| crystal | symmetry | method | magnetization M [μ_B/atom] |
|---|---|---|---|
| CdO6Si2Zn | C2/c | r²SCAN | 0.00 |